Task: estimate the DFT-r2SCAN result for ZnGeO3 (100) [#62] (5.1 Å slab).
Answer: surface energy 1.12 J/m²

Task: estimate the DFT-r2SCAN result for the Al(Ga) defect in Zr5Ga3 [#193] (8.33% Al doping).
Answer: unit-cell parameter a 8.108 Å, lattice parameter c 5.747 Å, doped-site bond distance d_avg, averaged over the 11 nearest neighbours 3.003 Å and per-atom volume change ΔV/V_0 0.257 %

Q: What does DFT-r2SCAN give for Ti2NbAl5 (100) [#139] (5.9 Å slab)?
A: The electronic density of states near the Fermi level (within about 0.2 eV) is 0.664 states/eV per atom.

When RhP2 (P21/c) is measured, the optical gap is 1.0 eV (powder, 298 K, approximate, diffuse reflectance).
Task: estimate the rSCAN result for arsenopyrite-type RhP2 [P21/c].
Answer: calculated band gap 0.46 eV

Task: estimate the DFT-r2SCAN result for FePt2Ga (100) [#139] (5.8 Å slab) (remark: doubtful: the run may have ended in a false, metastable or unconverged electronic or spin state).
Answer: electron spin polarization in an energy window around E_F -53.79 % and maximum atom-resolved spin moment 3.483 Bohr magnetons

Q: What does r2SCAN+D3(BJ) give for a sheet of ScOCl [#59] (layer count 1)?
A: The ionization potential is 8.71 eV.

Task: estimate the DFT-r2SCAN result for the Sn(Sb) defect in ordered AlAs0.75Sb0.25 [#24] (1 out of 4).
Answer: unit-cell parameter a 5.771 Å, lattice constant b 5.794 Å, lattice parameter c 23.40 Å, doped-site bond distance d_avg, averaged over the 4 nearest neighbours 2.642 Å and per-atom volume change ΔV/V_0 0.203 %

Q: What does PET-OMat-S (machine-learned potential) give for a neutral N interstitial in GdCo2Si2 [I4/mmm] (40-atom cell, from the pure elements)?
A: The E_form is -0.52 eV.